Computed values

initial TS of Hf–N bond breaking in HfF3–NH2 (cluster model of oxidised HfN_x surface) by HF in aqueous solution, 3 further explicit waters, etchant at 1 mol/L, a path on which the metal first binds the new group; at this point: Hf-F forms and H transfer by ωB97M-V/SMD//B3LYP-D4 → Wiberg bond index of the Hf–N bond to the leaving group 0.36, IAO net charge q(Hf) of the central atom 1.82 e, IAO partial charge of the leaving nitrogen atom -0.79 e, Wiberg bond index (WBI) for the incipient Hf–F bond 0.13